formula; symmetry; functional; result
Mg3(TeO3)2Cl2; C2/m; r2SCAN+rVV10 shifted to the HSE06 gap; "refractive index at 589 nm (perpendicular to the ab plane) 1.79; refractive index at 589 nm (along b) 1.86; refractive index at 589 nm (along a) 1.88"
CeGdCl3; C2/m; r2SCAN+U shifted to the HSE06 gap; "refractive index at 589 nm (nearly perpendicular to the bc plane) 1.70; refractive index at 589 nm (at 9° from c) 2.12; refractive index at 589 nm (at 5° from b) 3.12"
BaPtS6; P-1; r2SCAN+rVV10 shifted to the HSE06 gap; "refractive index at 589 nm (at 26° from b) 2.24; refractive index at 589 nm (at 19° from a) 2.57; refractive index at 589 nm (at 16° from c) 2.85"
kieserite-type ZnSeO4·H2O; -; r2SCAN shifted to the HSE06 gap; "refractive index at 589 nm (at 50° from c) 1.70; refractive index at 589 nm (along b) 1.72; refractive index at 589 nm (at 24° from a) 1.77"
Ag2NpBr5; No. 1; r2SCAN+rVV10 shifted to the HSE06 gap; "refractive index at 589 nm (at 50° from a) 2.07; refractive index at 589 nm (at 18° from c) 2.08; refractive index at 589 nm (at 26° from b) 2.13"
Bi2O2ICl; P4mm; r2SCAN shifted to the HSE06 gap+SOC; "refractive index at 589 nm (across c) 2.93; refractive index at 589 nm (along c) 2.64"
KCaPuBr6; No. 163; r2SCAN+rVV10 shifted to the HSE06 gap; "refractive index at 589 nm (across c) 1.70; refractive index at 589 nm (along c) 1.68"
Lu(TeO3)F; P21/m; r2SCAN shifted to the HSE06 gap; "refractive index at 589 nm (nearly perpendicular to the bc plane) 1.73; refractive index at 589 nm (along b) 1.85; refractive index at 589 nm (at 4° from c) 1.92"
CoRhTiSe4; Cm; r2SCAN shifted to the HSE06 gap; "refractive index at 589 nm (perpendicular to the ab plane) 3.71; refractive index at 589 nm (along a) 4.13; refractive index at 589 nm (along b) 4.31"
Nb3Br7Cl; P3m1; r2SCAN+rVV10 shifted to the HSE06 gap; "refractive index at 589 nm (across c) 2.30; refractive index at 589 nm (along c) 2.33"
FrNaCdS2; I-4m2; r2SCAN+rVV10 shifted to the HSE06 gap; "refractive index at 589 nm (across c) 2.25; refractive index at 589 nm (along c) 2.21"
C14H12CdN6O6; P21/c; r2SCAN+rVV10 shifted to the HSE06 gap; "refractive index at 589 nm (at 4° from c) 1.77; refractive index at 589 nm (along b) 1.91; refractive index at 589 nm (nearly perpendicular to the bc plane) 2.12"